compound & system & functional & remark & core-level C 1s binding energy (from the vacuum level, calibrated to one measured line) [eV] & core-level C 1s binding-energy shift (relative to C bonded to 4 H in gaseous CH4) [eV] \\
\hline
gaseous tris(dimethylamido)aluminium dimer ([Al(NMe2)3]2) & C atom (bonded to 3 H and N; C-N 1.44 Å; one of 8 alike), isolated molecule & RPBE ΔSCF on r2SCAN+rVV10 geometries & its lab check passed, but lacked some of these elements & 290.71 & -0.13 \\